First-principles data

Q: What does r2SCAN+rVV10 give for PbSe (Cmcm, no. 63)?
A: The computed VBM–CBM gap is 1.2 eV.
In experiments on PbSe (phase not stated), the band gap is 0.27 eV (bulk).